Computed values

- Cl-covered Si(100)-p(2×1) with all dimers doubly occupied (one Cl per dimer Si), surface Si atom (bonded to Cl and 2 Si, and to O of the adsorbate; 1.9 Å below the adsorbate-free surface's top heavy atom) beside reacted CF3COOH (inserted into a surface Si-Si bond), adsorbate coverage of 0.85 per nm²: r²SCAN+rVV10 (remark: other products may be lower) length of the Si–Cl bond 2.05 Å, shortest Si–Si bond length 2.33 Å, largest bond length d(Si–Si) 2.35 Å, surface–adsorbate Si–O bond length 1.66 Å
- bare TiN(100) surface, Si atom (bonded to 4 Cl, and to N of the surface) of intact adsorbed SiCl4, adsorbate coverage of 0.86 per nm²: r²SCAN+rVV10 (remark: at best metastable, as a reacted form is lower) length of the Si–Cl bond 2.22 Å, adsorbate–substrate bond distance d(Si–N) 1.71 Å, height above the topmost non-hydrogen atom of the adsorbate-free surface 2.0 Å
- adsorbate-free Co(0001), Si atom (in ClSi; bonded to Cl, and to 3 Co of the surface) of reacted Si2Cl6 (split into Cl3Si2 (on Co) and 3 × Cl (on Co)), adsorbate coverage of 1.19 per nm²: r²SCAN+rVV10 (remark: other products may be lower) length of the Si–Cl bond 2.04 Å, min. Si-Co bond length (to surface) 2.15 Å, d_max(Si–Co) to the surface 2.37 Å, height above the topmost non-hydrogen atom of the adsorbate-free surface 1.7 Å
- bare Cu(111), Si atom (bonded to 2 Cl, and to 3 Cu of the surface) of intact adsorbed SiCl2, coverage 1.14 per nm²: r²SCAN+rVV10 (remark: at best metastable, as a reacted form is lower) length of the Si–Cl bond 2.08 Å, min. Si-Cu bond length (to surface) 2.27 Å, d_max(Si–Cu) to the surface 2.78 Å, height above the topmost non-hydrogen atom of the adsorbate-free surface 1.8 Å
- gaseous silicon dichloride (SiCl2), Si atom (bonded to 2 Cl), isolated molecular species: r²SCAN+rVV10 length of the Si–Cl bond 2.08 Å
- adsorbate-free Ir(111), Si atom (in ClSi; bonded to Cl, and to 3 Ir of the surface) of reacted SiCl2 (split into ClSi (on Ir) and Cl (on Ir)), adsorbate coverage of 0.98 per nm²: r²SCAN+rVV10 (remark: other products may be lower) length of the Si–Cl bond 2.02 Å, min. Si-Ir bond length (to surface) 2.31 Å, d_max(Si–Ir) to the surface 2.32 Å, height above the topmost non-hydrogen atom of the adsorbate-free surface 1.7 Å
- CoSi2(111) without adsorbates, its outer trilayer consisting of one Co plane between two Si planes, Si atom (bonded to 2 Cl, and to Co and Si of the surface) of intact adsorbed SiCl2, adsorbate coverage of 0.91 per nm²: r²SCAN+rVV10 length of the Si–Cl bond 2.06 Å, adsorbate–substrate bond distance d(Si–Co) 2.19 Å, d(Si–Si) to the surface 2.39 Å, height above the topmost non-hydrogen atom of the adsorbate-free surface 1.7 Å